Simulation summary

We ran HISS on the C vacancy near the interface of a SiO$_2$ layer on 4H-SiC(1$\bar{1}$00) (1.2 Å into the 4H-SiC from interface 2, at a site bonded to 4 Si) (remark: one site in one model; not converged with the cell's size; the same calculation in HSE06 missed its lab check) and found that its transition level above valence band of 4H-SiC (+2/0) is 1.59 eV.